DFT results

PBE0-D3(BJ)//ωB97X-D3(BJ) run on the gas-phase dissociative electron attachment e⁻ + W(O)H2 → W(O)H + H⁻ (remark: not checked against measurements) finished: thermochemical threshold energy at 0 K = 2.63 eV
r²SCAN-D4//ωB97X-D3(BJ) run on the gas-phase dissociative ionization e⁻ + ZnS → Zn + S⁺ + 2 e⁻ (remark: not checked against measurements) finished: thermochemical threshold energy at 0 K = 11.91 eV
CCSD(T)//ωB97X-D3(BJ) run on dissociative electron attachment to gas-phase CHF2Br yielding CF2Br⁻ + H (remark: not checked against measurements) finished: thermochemical threshold energy at 0 K = 1.99 eV
PBE0-D3(BJ)//ωB97X-D3(BJ) run on the gas-phase dissociative ionization e⁻ + AlHBr → AlBr⁺ + H + 2 e⁻ (remark: not checked against measurements) finished: thermochemical threshold energy at 0 K = 10.50 eV
ωB97M-V//ωB97X-D3(BJ) run on gas-phase dissociative electron attachment e⁻ + GeEtCl2 → GeEtCl + Cl⁻ (remark: not checked against measurements) finished: thermochemical threshold energy at 0 K = -0.94 eV
PBE0-D3(BJ)//ωB97X-D3(BJ) run on dissociative electron attachment to gas-phase ZrCl4(PH3) yielding ZrCl3(PH3)⁻ + Cl (remark: not checked against measurements) finished: thermochemical threshold energy at 0 K = 3.17 eV
PBE0-D3(BJ)//ωB97X-D3(BJ) run on gas-phase ion-pair formation e⁻ + Ge(O)Me2 → Ge(O)Me⁻ + CH3⁺ + e⁻ (remark: not checked against measurements) finished: thermochemical threshold energy at 0 K = 10.83 eV
r²SCAN-D4//ωB97X-D3(BJ) run on the gas-phase dissociative electron attachment e⁻ + MgCl(OSiMe3) → Mg(OSiMe3)⁻ + Cl (remark: not checked against measurements) finished: thermochemical threshold energy at 0 K = 3.44 eV
PBE0-D3(BJ)//ωB97X-D3(BJ) run on ionizing electron–Zn(OH)2 collision producing Zn(OH) + OH⁺ + 2e in the gas phase (remark: not checked against measurements) finished: thermochemical threshold energy at 0 K = 17.00 eV
CCSD(T)//ωB97X-D3(BJ) run on dissociative electron attachment to gas-phase TaF(OH) yielding Ta(OH)⁻ + F (remark: not checked against measurements; a ground state's spin is unsure) finished: thermochemical threshold energy at 0 K = 6.12 eV
B2GP-PLYP-D3(BJ)//ωB97X-D3(BJ) run on gas-phase dissociative electron attachment e⁻ + InCl2(OEt) → InCl(OEt)⁻ + Cl (remark: not checked against measurements) finished: thermochemical threshold energy at 0 K = 0.65 eV
r²SCAN-D4//ωB97X-D3(BJ) run on gas-phase ion-pair formation e⁻ + GaMe(tBu) → GaMe⁺ + tBu⁻ + e⁻ (remark: not checked against measurements) finished: thermochemical threshold energy at 0 K = 8.88 eV
PBE0-D3(BJ)//ωB97X-D3(BJ) run on the gas-phase ion-pair formation e⁻ + MeSH → CH3⁺ + SH⁻ + e⁻, parent molecule: methanethiol (remark: not checked against measurements) finished: thermochemical threshold energy at 0 K = 10.91 eV
r²SCAN-D4//ωB97X-D3(BJ) run on gas-phase ion-pair formation e⁻ + Sn(iPr)(NMe2)3 → Sn(NMe2)3⁻ + iPr⁺ + e⁻ (remark: not checked against measurements) finished: thermochemical threshold energy at 0 K = 7.17 eV
ωB97M-V//ωB97X-D3(BJ) run on gas-phase DEA channel Ti(OH)4 + e⁻ → Ti(OH)3 + OH⁻ (remark: not checked against measurements) finished: thermochemical threshold energy at 0 K = 2.64 eV
PBE0-D3(BJ)//ωB97X-D3(BJ) run on gas-phase dissociative ionization e⁻ + Sn(CH2Ph)Cl3 → Sn(CH2Ph)Cl2⁺ + Cl + 2 e⁻ (remark: not checked against measurements) finished: thermochemical threshold energy at 0 K = 11.03 eV
CCSD(T)//ωB97X-D3(BJ) run on gas-phase dissociative ionization e⁻ + MnMe(CO) → MnMe + CO⁺ + 2 e⁻ (remark: not checked against measurements; spin-contaminated; a structure keeps a stray imaginary mode; a ground state's spin is unsure) finished: thermochemical threshold energy at 0 K = 14.53 eV
B2GP-PLYP-D3(BJ)//ωB97X-D3(BJ) run on the gas-phase dissociative electron attachment e⁻ + SiFBrI → SiFI⁻ + Br (remark: not checked against measurements) finished: thermochemical threshold energy at 0 K = 1.04 eV
B2GP-PLYP-D3(BJ)//ωB97X-D3(BJ) run on gas-phase dissociative electron attachment e⁻ + SeHEt → SeEt + H⁻ (remark: not checked against measurements) finished: thermochemical threshold energy at 0 K = 2.60 eV
r²SCAN-D4//ωB97X-D3(BJ) run on gas-phase dissociative electron attachment e⁻ + SiEt4 → SiEt3 + C2H5⁻ (remark: not checked against measurements) finished: thermochemical threshold energy at 0 K = 3.84 eV
PBE0-D3(BJ)//ωB97X-D3(BJ) run on Cl⁻ + PtCl(CO)⁺ ion-pair channel of gas-phase PtCl2(CO) under electron impact (remark: not checked against measurements) finished: thermochemical threshold energy at 0 K = 8.91 eV
r²SCAN-D4//ωB97X-D3(BJ) run on gas-phase ion-pair formation e⁻ + GaHMeCl → GaHMe⁺ + Cl⁻ + e⁻ (remark: not checked against measurements) finished: thermochemical threshold energy at 0 K = 7.59 eV
PBE0-D3(BJ)//ωB97X-D3(BJ) run on the gas-phase dissociative ionization e⁻ + V(SH) → V + SH⁺ + 2 e⁻ (remark: not checked against measurements; a ground state's spin is unsure) finished: thermochemical threshold energy at 0 K = 13.98 eV
r²SCAN-D4//ωB97X-D3(BJ) run on gas-phase dissociative electron attachment e⁻ + MoO2Cl2(NMe3) → MoOCl2(NMe3) + O⁻ (remark: not checked against measurements; a ground state's spin is unsure) finished: thermochemical threshold energy at 0 K = 4.45 eV
ωB97M-V//ωB97X-D3(BJ) run on gas-phase DEA reaction AsH(OH) + e⁻ → As(OH) + H⁻ (remark: not checked against measurements) finished: thermochemical threshold energy at 0 K = 2.05 eV
r²SCAN-D4//ωB97X-D3(BJ) run on dissociative ionization of gaseous CaI2 into CaI + I⁺ + 2 e⁻ by electron impact (remark: not checked against measurements) finished: thermochemical threshold energy at 0 K = 14.11 eV
CCSD(T)//ωB97X-D3(BJ) run on ionizing electron–Zr(NH2)4 collision producing Zr(NH2)3 + NH2⁺ + 2e in the gas phase (remark: not checked against measurements) finished: thermochemical threshold energy at 0 K = 15.38 eV
r²SCAN-D4//ωB97X-D3(BJ) run on gas-phase dissociative ionization e⁻ + AsHEt → AsEt⁺ + H + 2 e⁻ (remark: not checked against measurements) finished: thermochemical threshold energy at 0 K = 11.42 eV
CCSD(T)//ωB97X-D3(BJ) run on the gas-phase dissociative electron attachment e⁻ + IrI → Ir⁻ + I (remark: not checked against measurements) finished: thermochemical threshold energy at 0 K = 0.91 eV
B2GP-PLYP-D3(BJ)//ωB97X-D3(BJ) run on gas-phase dissociative ionization e⁻ + nOctSH → CH3CH2CH2CH2CH2CH2CH2CH2 + SH⁺ + 2 e⁻, parent molecule: 1-octanethiol (remark: not checked against measurements) finished: thermochemical threshold energy at 0 K = 13.35 eV
B2GP-PLYP-D3(BJ)//ωB97X-D3(BJ) run on the gas-phase dissociative electron attachment e⁻ + Ru(O)H → RuO + H⁻ (remark: not checked against measurements) finished: thermochemical threshold energy at 0 K = 2.17 eV
r²SCAN-D4//ωB97X-D3(BJ) run on gas-phase DEA channel AlCl(NiPr2) + e⁻ → AlCl + NiPr2⁻ (remark: not checked against measurements) finished: thermochemical threshold energy at 0 K = 1.29 eV